First-principles data

When trigonal N6Ti5 [#143] is calculated with r²SCAN, from the elastic constants, the longitudinal sound velocity vl (polycrystalline average) is 9.75 km/s, the polycrystalline shear wave velocity vs is 5.85 km/s and the Debye characteristic temperature from elastic data is 889 K.
When monoclinic Co8O32OsS7 [#6] is calculated with r²SCAN+U, from the elastic constants, the longitudinal sound velocity vl (polycrystalline average) is 5.61 km/s, the polycrystalline shear wave velocity vs is 3.13 km/s and the Debye characteristic temperature from elastic data is 458 K.
When orthorhombic KLa4O4Te3Tl [#65] is calculated with r²SCAN, from the elastic constants, the longitudinal sound velocity vl (polycrystalline average) is 3.27 km/s, the polycrystalline shear wave velocity vs is 1.76 km/s and the Debye characteristic temperature from elastic data is 182 K.
We ran r²SCAN, from the elastic constants on triclinic Cu16Ga15IS15Se16Zn [#1] and found that its longitudinal sound velocity vl (polycrystalline average) is 4.85 km/s, its polycrystalline shear wave velocity vs is 2.58 km/s and its Debye characteristic temperature from elastic data is 311 K.
We ran r²SCAN, from the elastic constants on monoclinic Pt3W [#8] and found that its longitudinal sound velocity vl (polycrystalline average) is 4.74 km/s, its polycrystalline shear wave velocity vs is 2.47 km/s and its Debye characteristic temperature from elastic data is 330 K.
We ran r²SCAN+rVV10, from the elastic constants on trigonal GdO [#156] and found that its longitudinal sound velocity vl (polycrystalline average) is 4.27 km/s, its polycrystalline shear wave velocity vs is 2.17 km/s and its Debye characteristic temperature from elastic data is 279 K.
When monoclinic AsIr2Rh2Si3 [#14] is calculated with r²SCAN, from the elastic constants, the longitudinal sound velocity vl (polycrystalline average) is 5.57 km/s, the polycrystalline shear wave velocity vs is 2.98 km/s and the Debye characteristic temperature from elastic data is 403 K.
When monoclinic GeO18Ta2Zr6 [#15] is calculated with r²SCAN, from the elastic constants, the longitudinal sound velocity vl (polycrystalline average) is 6.49 km/s, the polycrystalline shear wave velocity vs is 3.48 km/s and the Debye characteristic temperature from elastic data is 501 K.
When Hg9Cd9Zn2Te4S16 [P-4] is calculated with r²SCAN+rVV10, from the elastic constants, the longitudinal sound velocity vl (polycrystalline average) is 3.55 km/s, the polycrystalline shear wave velocity vs is 1.58 km/s and the Debye characteristic temperature from elastic data is 177 K.
We ran r²SCAN+rVV10, from the elastic constants on orthorhombic As3O6Sb [#19] and found that its longitudinal sound velocity vl (polycrystalline average) is 3.45 km/s, its polycrystalline shear wave velocity vs is 2.14 km/s and its Debye characteristic temperature from elastic data is 264 K.